r2SCAN run on TcAl2 (P6422) finished: E_f = -0.48 eV atom⁻¹
PBE run on LiSrAs (lithium strontium arsenide) (P4/nmm) finished: E_f = -1.03 eV atom⁻¹
PBE run on TlLuSe2 (thallium lutetium selenide) (R-3m) finished: E_f = -1.33 eV atom⁻¹
r2SCAN run on LuMnZrF9 (P3m1) finished: E_f = -3.82 eV atom⁻¹